Simulation summary

## Ca2Ru2Al2B (space group I4/mmm), partner: Al(001), face: (0 0 1)
a learned potential, on a structure that it relaxed and DFT didn't results
work of adhesion to Al(001) from a machine-learning potential (structure relaxed with the potential, not with DFT): 1.52 J/m²